Simulation summary

- rhombohedral Nb2GeSe2 in R-3m: r²SCAN (remark: doubtful: it includes the strain energy of another functional's geometry) formation energy -0.62 eV/atom
- orthorhombic Al2In2NPAs2 in Amm2: GGA-PBEsol formation energy -0.27 eV/atom
- tetragonal BaSrCaFeO6 in P42/mmc: r²SCAN (remark: doubtful: it includes the strain energy of another functional's geometry) formation energy -2.38 eV/atom
- trigonal KTlZn2P2 in P-3m1: DFT-LDA (remark: doubtful: it includes the strain energy of another functional's geometry) formation energy -0.20 eV/atom
- CrCo5 in P-62m: PET-OMat-S (machine-learned potential) formation energy 0.03 eV/atom
- tetragonal ordered Mn2FeGe0.5Si0.5 in P-4m2: DFT-LDA (remark: doubtful: it includes the strain energy of another functional's geometry) formation energy -0.28 eV/atom
- monoclinic La5Si2O12 in C2/m: SevenNet-0 (machine-learned potential) formation energy -3.13 eV/atom
- monoclinic Na2BiSbO4 in C2: r²SCAN formation energy -1.55 eV/atom